DFT results

- N at the coherent Σ3 (112)[1-10] twin STGB of Mo (bcc), interstitial solute, N/A = 1.37 nm⁻²: LAK + Landauer transport (remark: the same calculation in r2SCAN missed its lab check on pure metals' clean boundaries; may not be converged) solute-induced increase in specific grain boundary resistance 0.1 fΩ m², area-normalized resistance 0.766 fΩ m², mean electron reflectivity 46.9 %, Landauer G/A 0.6121 ×10¹⁵ S/m²
- gaseous MoOCl4, name: tetrachlorooxomolybdenum: binary-encounter-Bethe (BEB) theory on Hartree-Fock orbitals with an ωB97M-V threshold (remark: not checked against measurements; Hartree-Fock's electronic state may differ from DFT's) total electron-impact ionization cross section at 100 eV 15.9 Å², total electron-impact ionization cross section at 200 eV 12.7 Å², total electron-impact ionization cross section at 500 eV 7.52 Å², total electron-impact ionization cross section at 1000 eV 4.57 Å²
- the gas-phase ion-pair formation e⁻ + HfCl3(Me-amd) → HfCl3⁺ + Me-amd⁻ + e⁻, Me-amd: N,N'-dimethylacetamidinato: PBE0-D3(BJ)//ωB97X-D3(BJ) (remark: not checked against measurements) thermodynamic threshold energy at 0 K 11.23 eV
- reaction of B(OH)2(OB(OH)2) with HF in water to yield BF(OH)2 and B(OH)3, pure water as a continuum only, non-dissociated solutes at 1 mol/L: ωB97M-V/SMD//B3LYP-D4 (remark: ωB97M-V favors borates' fluorination far too much, to judge by measurements; the continuum hydrates HF too weakly) Δ_rG(25 °C) -32.9 kJ/mol, electronic energy change of the reaction -25.6 kJ/mol
- clean Co(0001), C atom (in C7H10Pt; bonded to 3 H and C) of reacted Pt(MeCp)Me3 (split into C7H10Pt (on Co) and 2 × CH3 (on Co)), adsorbed at an areal density of 1.19/nm²: r2SCAN+rVV10 (remark: other products may be lower) bond length d(C-H) 1.09 Å, length of the C–C bond 1.50 Å, height relative to the topmost heavy atom of the surface before adsorption 5.1 Å
- H-terminated Ge(111) (one H per surface Ge atom), etch step (*Ge)SiHF2 + HCl(g) → *GeH + SiHClF2(g) (HCl breaking the last Si-Ge back bond), cell area 1.25 nm²: r2SCAN+rVV10 change in the slab's outward dipole per simulation cell on going from the unreacted surface to the saddle point -0.20 e Å, Hirshfeld atomic charge q(Ge) of the reacting atom at the TS 0.04 e, Hirshfeld atomic charge q(Si) of the reacting atom at the TS 0.43 e, Hirshfeld atomic charge q(Cl) of the reacting atom at the TS -0.17 e, Hirshfeld atomic charge q(H) of the reacting atom at the TS -0.02 e, Δμ_⊥ per cell (outward positive, post-step minus pre-step surface, any gas product gone) 0.14 e Å
- amorphous SiCN:H with a hydrogen content of 21 at.% (simulation cell Si46N32C26H28), reaction Si-N + NH3 → Si-NH2 + H-N of one molecule with one Si-N bond, Si–N scission at a site chosen as representative, 1.73 Å bond, target Si bound to 1 H, 2 N and 1 C, leaving-group N shared by 3 Si with its other bonds at 123° and 126° to the cleaved one: PBE0-D3(BJ) on r2SCAN+rVV10 geometries (remark: barely checked against measurements; the glass is a bond-switching model; this glass's gap and easiest reactions may be those of defects; probably about 0.2 eV too low, to judge by coupled cluster on molecules; the attacked bond doesn't fully break) transition state energy E_TS (referenced to the free gas and pristine glass) 2.53 eV
- Ti2AlC (P6_3/mmc, #194), Co interstitial migration: RPBE on r2SCAN geometries (remark: not checked against measurements) barrier to migration parallel to the (001) plane 0.49 eV, upper bound on the 3D migration barrier 4.92 eV, dissolution energy of Co at the rate-limiting saddle point (reference: bulk cobalt) 1.18 eV
- the gas-phase reaction Ru(dmap)3 + H2O → Ru(OH)(dmap)2 + Hdmap, dmap: 1-dimethylamino-2-propoxo: PBE0-D3(BJ) (remark: not checked against measurements) 298 K reaction enthalpy 23.8 kJ/mol, reaction entropy ΔS_r (298 K, 1 bar) 82 J/(mol K)
- TaPt2 (Cmcm, #63), r2SCAN-relaxed structure, c < b < a: r2SCAN + spin-orbit coupling + Boltzmann transport with a constant mean free path (remark: not checked against measurements) orbital MR (B ⊥ I, Bλ = 100 T nm, three-axis average) 0.95 %, orbital MR (B ⊥ I, Bλ = 1000 T nm, three-axis average) 30 %, orbital Δρ/ρ (B ∥ I, three-axis average, Bℓ = 100 T nm) 0.27 %, orbital Δρ/ρ (B ∥ I, three-axis average, Bℓ = 1000 T nm) 7.2 %
- bare TiSi2 (001) substrate (C54 phase), surface Ti atom (bonded to 8 Si, and to Cl and Hf of the adsorbate; level with the adsorbate-free surface's top heavy atom; one of 2 alike) beside intact adsorbed HfCl4, adsorbed at an areal density of 0.64/nm²: r2SCAN ΔSCF on r2SCAN+rVV10 geometries (remark: its lab check passed, but had no case like this; the thin slab distorts; the surface is metastable, as it has a lower form; partly dissociated, with a bond stretched by over 18%) XPS chemical shift of Ti 2p3/2 from the substrate component 0.60 eV, initial-state Ti 2p3/2 chemical shift referenced to the substrate signal 0.91 eV, final-state contribution to the Ti 2p3/2 core-level shift relative to the substrate peak -0.31 eV
- h-BN-like ZnO with 25% Ca substitution on the cation sublattice, layers constrained to be planar, fully relaxed, single Zn36Ca12O48 SQS: LDA (remark: not checked against measurements) a lattice parameter 3.492 Å, cell parameter c 4.501 Å